crystal  system  functional  remark  reactant adsorption energy (negative if bound) [eV]  final-state energy with the by-product desorbed, referenced to the isolated reactants [eV]  final-state energy with the by-product desorbed, referenced to the isolated reactants (best site found) [eV]  reaction energy ΔE_r before product desorption, referenced to the separated reactants [eV]  volatile by-product desorption energy [eV]
α-cristobalite SiO₂(101) with a single-silanol surface concentration of 4.9 × 10¹⁴ cm⁻²  reaction O-H* + Nb(OEt)5 → O-Nb(OEt)4* + EtOH (first ligand exchange), computational cell spanning 1.63 nm^2  rev-vdW-DF2//r2SCAN+rVV10  not checked against measurements  -1.45  -0.81  -1.22  -1.77  0.96